Calculated properties

a single Co adatom on two layers of pseudomorphic Rh on Ir(111) by transition-state theory on RPBE with PBEsol's prefactor (remark: not checked against measurements; the added element's arrangement is assumed) -> surface-diffusion hop rate per path, lowest-barrier direction, 25 °C 5.9e+08 s⁻¹, surface-diffusion hop rate per path, lowest-barrier direction, 100 °C 3.4e+09 s⁻¹, surface-diffusion hop rate per path, lowest-barrier direction, 250 °C 2.4e+10 s⁻¹, surface-diffusion hop rate per path, lowest-barrier direction, 400 °C 7.3e+10 s⁻¹
β-Ga2O3 in C2/m, Be on Ga's site next to Zr on Ga's site, charge +1, spin 1/2, on the Ga site with 4 O at a mean 1.84 Å and the Ga site with 6 O at a mean 2.00 Å, about C1 symmetry, nucleus: Ga with 6 O at 1.91 to 2.11 Å, 2.11 Å from the atom with the most spin by HSE -> ⁶⁹Ga quadrupole coupling constant 23.1 MHz, asymmetry of the EFG tensor 0.12, atomic spin population (Voronoi partitioning) -0.006 electrons, spin-up minus spin-down s occupation in the atom's PAW sphere -0.003 electrons, l = 1 component of the spin population in the atom's PAW sphere -0.006 electrons, d-orbital spin population in the atom's PAW sphere -0.001 electrons
B3 aluminium arsenide, antisite Al on the As sublattice, overall spin moment 2 μB when the defect charge is 0, 1 μB when it is -1 by HSE06 + one-dimensional multiphonon theory (remark: from an extrapolated curve; other routes probably dominate; such values missed their lab check badly, and real capture can be far faster) -> electron capture cross-section σn at 300 K via direct multiphonon emission, defect charge q = 0 before capture 1e-20 cm², electron capture cross-section σn at 150 K via direct multiphonon emission, defect charge q = 0 before capture 7.6e-23 cm², electron capture cross-section σn at 450 K via direct multiphonon emission, defect charge q = 0 before capture 1.8e-19 cm², nonradiative electron capture coefficient at 300 K, direct multiphonon emission, for a center initially in charge state 0 2e-13 cm³/s, Eσ for electron capture near 300 K, initial charge state q = 0 0.19 eV, direct multiphonon hole capture cross-section at 300 K, charge state -1 6e-21 cm²
freestanding nanosheet of polar Pmn2_1-phase HfO2 with (101) faces and 6 cation layers, indices based on a 3.4 × 5.1 × 3.8 Å cell, 1 H2O uptake on each face per 26 Å² cell, faces named relative to the as-cut polar direction by r2SCAN+rVV10 (remark: not checked against measurements; the film left that phase as it relaxed, and what it became depends on the search) -> slab energy in excess of the bulk crystal and free H2O at 0 K, divided by the total area of both surfaces 0.475 J m⁻², excess energy over the bulk monoclinic (P21/c) polymorph and free H2O molecules at 0 K 239.0 meV per cation
wurtzite AlN in P63mc, Hf on Al's site next to interstitial H, charge +1, spin 1/2, about Cs symmetry, nucleus: Al with 4 N at 1.88 to 1.90 Å, 3.63 Å from the atom with the most spin by HSE (remark: this charge is never the stable one; the isotropic part lacks core polarization) -> isotropic ²⁷Al HFCC 7.94 MHz, ²⁷Al anisotropic hyperfine constant b (A∥ = a + 2b) 0.81 MHz
[Zr(C6H12NO3)(OH)(H2O)] in aqueous solution, distorted octahedral, singlet, ligand bound by 3 alcohol O and 1 amine N; ligand, in any protonation state: triethanolamine by ωB97M-V/SMD//B3LYP-D4 with no outer waters -> HOMO energy -9.312 eV, E(LUMO) (may correspond to a diffuse state) 0.773 eV, solvation energy from a continuum solvent model -119.8 kJ/mol, net dipole moment 10.77 D
platinum dialuminide in Fm-3m, Au diffusion by exchange with a vacancy, replacing aluminum, with an aluminum-site vacancy as its partner by optB86b-vdW on r2SCAN geometries (remark: the same calculation in r2SCAN missed its lab check; an upper bound) -> Q at fixed vacancy concentration 0.81 eV
In0.5Ga0.5As(110) (clean surface), O atom (bonded to C, and to Ga of the surface; accepting an H bond from O) of intact adsorbed hexafluoroacetylacetone (enol), surface coverage 0.69 nm⁻² by r2SCAN ΔSCF on r2SCAN+rVV10 geometries (remark: not checked against measurements; the alloy is an ordered stand-in) -> O 1s XPS binding-energy shift relative to O bonded to C in gaseous 1,1,1,5,5,5-hexafluoro-2,4-pentanedione -2.62 eV, initial-state part of the O 1s shift (relative to O bonded to C in gaseous Hhfac) -0.70 eV, final-state part of the O 1s core-level shift relative to O bonded to C in gas-phase Hhfac -1.92 eV
gaseous Nb(NMe2)5, name: pentakis(dimethylamido)niobium by G0W0@ωB97X-D3(BJ)//ωB97X-D3(BJ) (remark: not checked against measurements) -> negative of the energy of occupied level 7 relative to vacuum, counted from the highest, degenerate levels grouped 11.4 eV, negative of the energy of occupied level 8 relative to vacuum, counted from the highest, degenerate levels grouped 12.0 eV, negative of the energy of occupied level 9 relative to vacuum, counted from the highest, degenerate levels grouped 12.4 eV, negative of the energy of occupied level 10 relative to vacuum, counted from the highest, degenerate levels grouped 12.9 eV, negative of the energy of occupied level 11 relative to vacuum, counted from the highest, degenerate levels grouped 13.2 eV, negative of the energy of occupied level 12 relative to vacuum, counted from the highest, degenerate levels grouped 13.6 eV
the second transition state in the aqueous cleavage of the Ge-O bond of GeH2(GeH3)-OH (a cluster model of germanium) by water, 3 further explicit waters, in pure water, associative path; at this point: Ge-O breaks and 2 H transfers by B3LYP-D4/C-PCM -> Ge–O_LG distance (LG: leaving group) 2.251 angstrom, imaginary-mode frequency νi (magnitude) 410 cm^-1
Ta(110) with 0.8 Cl per nm² on its terrace, etch step *TaCl + *Cl → TaCl2(g) (the Ta is an adatom, and takes Cl from the terrace), 1.23 nm² cell by r2SCAN+rVV10 -> r(Ta-Cl) at the TS, bond formed 2.82 angstrom, lower bound on the imaginary frequency of the transition state 18 cm^-1
BF3 on the bare (111) surface of bixbyite In2O3, associative (non-dissociative) adsorption at 0.56 nm⁻² by ωB97M-V//r2SCAN+rVV10 (remark: not checked against measurements) -> adsorption energy, negative when adsorption is favourable -2.14 eV
gas-phase dissociative ionization e⁻ + AlCl3(NMe3) → AlCl3⁺ + NMe3 + 2 e⁻ by CCSD(T)//ωB97X-D3(BJ) (remark: not checked against measurements) -> thermodynamic threshold energy at 0 K 13.46 eV
amorphous multicomponent oxide with In, Ga and Zn cations in a mole ratio of 1:2:1, O atom (bonded to 2 In, 1 Ga and 1 Zn; 3.90 Å from the defect) at interstitial H (charge -1; as a hydroxyl; nearest metals Zn at 2.5 Å, Zn at 2.5 Å, Ga at 2.6 Å, Ga at 2.6 Å and Ga at 2.9 Å) by r²SCAN (remark: not checked against measurements; a learned potential made the glass; metals trap two of the electrons, and in HSE06 such forms are almost never as stable as charge +1; includes a lasting rearrangement of the glass; without the cell's charged background, about 0.2 eV higher per unit of positive charge; with the core hole its sign may differ) -> ΔEB(O 1s, initial state) with respect to the pristine-film O average -0.25 eV, initial-state ΔBE(O 1s) vs. the same atom without the defect -0.11 eV
an N vacancy near the interface of Si3N4 on Si(111), 2.4 Å into the amorphous Si3N4 from interface 1, at a site bonded to 3 Si by TASK (remark: one site in one model; the defect moves or rebonds away from this site; the same calculation in HSE06 missed its lab check) -> effective correlation energy U_eff at charge state 0 -2.79 eV
missing oxygen atom near the interface of o-Hf0.5Zr0.5O2(100) on a-SiO2, within orthorhombic-phase Hf0.5Zr0.5O2 at a distance of 1.8 Å from interface 1 by r²SCAN (remark: one site in one model; shallow levels aren't counted; the defect moves or rebonds away from this site) -> lowest-formation-energy charge state at the VBM of orthorhombic Hf0.5Zr0.5O2 2 e, preferred charge state with EF at the bottom of the conduction band of orthorhombic Hf0.5Zr0.5O2 -2 e
tetragonal strontium titanium trioxide in I4/mcm, substitutional Mo impurity at the Ti site, charge 0, spin 1, about C4h symmetry, nucleus: Mo with 6 O at 1.96 to 2.02 Å, part of the defect and with the most spin by HSE (remark: transition-metal guests' couplings missed their lab check; some of the distortion may be the host's own; the orbital term is left out, and may be large) -> smallest-magnitude principal value of the ⁹⁵Mo hyperfine tensor 49.7 MHz, ⁹⁵Mo principal hyperfine coupling constant of intermediate magnitude 92.9 MHz, largest-magnitude principal value of the ⁹⁵Mo hyperfine tensor 92.9 MHz, ⁹⁵Mo Fermi-contact coupling AFC (core-polarization part) 15.1 MHz
third intermediate in the aqueous oxidation of the Ge-Si bond of Ge(OH)3-SiH3 (a cluster model of SiGe) by H2O2 with HCl, 3 further explicit waters, etchant at 1 mol/L, its parts already together, multistep oxidation; at this point: with the bond broken and nothing in its place by ωB97M-V/SMD//B3LYP-D4 -> IAO charge on the central Ge atom 0.92 e, leaving Si atom charge (IAO) 1.02 e
MgBr2 layer stacked antiparallel on HfSe2 in the AbC CbA configuration, stacking notation starts at the bottom, capitals mark anions, common in-plane lattice imposed on the layers by HSE06-D3(BJ) on r2SCAN+rVV10 geometries (remark: not checked against measurements) -> Δφ (electrostatic potential in vacuum, above minus below) 67.3 mV
ruthenium monosilicide in Pm-3m, freestanding 2.27-nm-thick (110)-oriented thin film, 11-monolayer film, J ∥ [1-10], 300 K by PBEsol on rescaled r2SCAN geometries (remark: not checked against measurements) -> conductance per unit width in the ballistic limit (Fermi energy shifted by -0.2 eV) 14.2 G₀/nm, conductance per unit width in the ballistic limit (Fermi energy shifted by -0.1 eV) 13.8 G₀/nm, conductance per unit width in the ballistic limit (Fermi energy shifted by +0.1 eV) 12.4 G₀/nm, conductance per unit width in the ballistic limit (Fermi energy shifted by +0.2 eV) 11.7 G₀/nm
MgZnO2 (Pmc21) with 6.25% of the Mg sites occupied by Mo (1.3×10²¹ cm⁻³), ordered alloy, periodic array of neutral dopants, at the undoped r2SCAN lattice, site symmetry 1, no spin-orbit coupling by TASK on r2SCAN geometries (remark: not checked against measurements; another form is close in energy, and other methods may prefer it; its carriers are neither clearly free nor bound) -> computed mean energy of the third-lowest majority-spin Mo d level in the gap (above the valence band edge) 3.61 eV, computed bottom of the third-lowest majority-spin Mo d level in the gap (above the valence band edge) 3.42 eV, computed top of the third-lowest majority-spin Mo d level in the gap (above the valence band edge) 3.64 eV, filling of the third-lowest majority-spin Mo d level in the gap 100 %, share on Mo of the third-lowest majority-spin Mo d level in the gap 68 %
cubic yttrium sesquioxide, substitutional Sb impurity at the Y site, on Y bonded to 6 O at 2.28 Å on average, magnetization 0 μB per cell at charge 0 and 1 μB per cell at charge -1, not the lowest-energy form at charge 0 by HISS (remark: one charge is never the lowest (negative U); the carrier changes its orbital on the way; one vibration describes it poorly; the host also self-traps holes; from an extrapolated curve; such barriers missed their lab check, and real ones can be far lower) -> Marcus barrier for hole capture in charge state -1 0.99 eV
Pd2Al3 in P-3m1, free-standing 1.25 nm diameter [0001] nanowire, 40 atoms per repeat, as Al24Pd16 by r²SCAN -> DOS at EF 0.342 states/(eV atom)
[WF2(OH)2(H2O)2] in aqueous solution, distorted octahedral, spin multiplicity 3 by B3LYP-D4/C-PCM with no outer waters -> shortest bonded W–F distance 1.981 angstrom, d_max(W–F) 2.002 angstrom, shortest W–O(hydroxo) bond distance 1.931 angstrom, longest W–O(hydroxo) distance 1.952 angstrom, min. W–water bond length 2.194 angstrom, maximum W–O distance to coordinated water 2.275 angstrom
α-In2Se3-type monolayer of In2S2Se (S-In-Se-In-S from the bottom), whole-layer polarization reversal at constant lattice, at s = 0 the fourfold-coordinated metal lies below and the sixfold above, s the path length counting all atoms by r2SCAN+rVV10 (remark: not checked against measurements) -> z of the middle anion minus the mean metal z at s = 0.3 Å 0.38 angstrom, z of the middle anion minus the mean metal z at s = 0.61 Å 0.36 angstrom, z of the middle anion minus the mean metal z at s = 0.97 Å 0.31 angstrom, z of the middle anion minus the mean metal z at s = 1.24 Å 0.26 angstrom, z of the middle anion minus the mean metal z at s = 1.56 Å 0.20 angstrom, z of the middle anion minus the mean metal z at s = 1.88 Å 0.12 angstrom
amorphous Si3N4 with 4.3 NH2 and 4.3 NH per nm², etch step (*N)2(*NH)Si(NH2) + HCl(g) → (*N)2(*NH)SiCl + NH3(g) (HCl replacing NH2), at the Si that starts bonded to N at 1.71, N at 1.71, N at 1.81 and N at 1.85 Å, whose 1.71 Å bond breaks, 1.16 nm² cell by r2SCAN+rVV10 (remark: a proton is already shared or passed in the adsorbed state; one patch of a glass that a learned potential made; one site of one small amorphous model; the saddle covers only a later part of the step; the surface is metastable, as it has a lower form) -> ZPE correction to the activation energy from the adsorbed state 0.01 eV
antipolar o-HfO2 (Pbca) with 6.25% Sc cation substitution compensated by 1.56% vacancies on the O sublattice, lattice-matched to the polar phase's (111) plane under 0% biaxial strain, own minimum-energy orientation, cation disorder from a single Hf30Sc2O63 SQS by DFT-LDA (remark: not checked against measurements) -> shortest cell edge in the pseudocubic setting 4.961 angstrom, intermediate-length cell edge in the pseudocubic setting 5.008 angstrom, longest pseudocubic lattice constant 5.181 angstrom
layered hexagonal (held flat) GaN with Cr on 16.7% of the cation sites, stress-free, one quasi-random Ga40Cr8N48 cell by HSE06 on r2SCAN+rVV10 geometries (remark: not checked against measurements) -> energy difference from the wurtzite phase, E − E_wurtzite 327.1 meV per formula unit
amorphous In-Ga-Zn oxide (In:Ga:Zn = 1:4:1), O atom (bonded to 3 Ga; 2.30 Å from the defect) at an O vacancy with one H 2.0 Å away (charge -1; as H on metal; the missing O was bonded to 1 In and 2 Ga; the metals nearest to the vacant site are Ga at 1.5 Å, In at 1.6 Å, Ga at 2.3 Å, Ga at 3.3 Å and Zn at 3.6 Å) by r²SCAN (remark: such values missed their lab check; a learned potential made the glass; metals trap two of the electrons, and in HSE06 such forms are almost never as stable as charge +1) -> oxygen-17 quadrupolar coupling C_Q 7.17 MHz, asymmetry ηQ of the quadrupole coupling tensor 0.15
trigonal lithium metaniobate, substitutional Pd impurity at the Nb site by DD-RSH-CAM (remark: less sure for a partly filled d or f shell; a charge may not be stable) -> (+/2+) thermodynamic transition level above the valence band edge 2.20 eV, (+/2+) thermodynamic transition level below the conduction band edge 3.99 eV, (0/+) thermodynamic transition level above the valence band edge 2.29 eV, (0/+) thermodynamic transition level below the conduction band edge 3.91 eV, (−/0) thermodynamic transition level above the valence band edge 2.38 eV, (−/0) thermodynamic transition level below the conduction band edge 3.81 eV
the reaction H2* + O* → OH* + H* on Si-terminated Mo3Si(110) precovered with 14.8 O per nm², 1.35 nm² cell by r2SCAN+rVV10//rev-vdW-DF2 (remark: the same calculation in rev-vdW-DF2 missed its lab check on clean surfaces' barriers; the layer has a lower arrangement that the search missed; the surface itself rearranges) -> ΔEa,app (covered − clean), with gas-phase reference states -0.51 eV
one Cl atom on free-standing monolayer 1H-WSe2 with two Se vacancies, one in each face and as close as they can be, where it lands by rev-vdW-DF2 on r2SCAN+rVV10 geometries -> net magnetic moment 1 μB